Q: What does DD-PBE0 on HSE06 geometries give for S substituting for O in rock-salt MgO (charge +1, spin 1/2, about D2h symmetry, nucleus: Mg with 6 O at 2.10 to 2.11 Å, 3.63 Å from the atom with the most spin, mean of 4 alike) (remark: the isotropic part lacks core polarization)?
A: The A_iso(²⁵Mg) is 0.47 MHz and the anisotropic ²⁵Mg hyperfine coupling constant b (A∥ = a + 2b) is -0.08 MHz.

Task: estimate the HSE06 result for a defect pair of Mg substituting for Hf and Mg substituting for Hf in HfO₂ [Pca2₁, orthorhombic] (charge -1, spin 1/2, about C1 symmetry, nucleus: Mg with 6 O at 2.05 to 2.30 Å, part of the defect, 3.19 Å from the atom with the most spin) (remark: this charge is never the stable one; the electron may be partly the host's own; the isotropic part lacks core polarization).
Answer: A_iso(²⁵Mg) -0.99 MHz and anisotropic ²⁵Mg hyperfine coupling constant b (A∥ = a + 2b) -0.53 MHz

Task: estimate the DD-PBE0 on HSE06 geometries result for C on Si's site next to Mg on Si's site in 4H-SiC [P63mc] (4H polytype, charge +1, spin 3/2, on the hexagonal site of Si and the quasi-cubic site of Si, about Cs symmetry, nucleus: Mg with 4 C at 2.13 to 2.24 Å, part of the defect, 3.02 Å from the atom with the most spin) (remark: the isotropic part lacks core polarization).
Answer: A_iso(²⁵Mg) 6.75 MHz and anisotropic ²⁵Mg hyperfine coupling constant b (A∥ = a + 2b) 0.85 MHz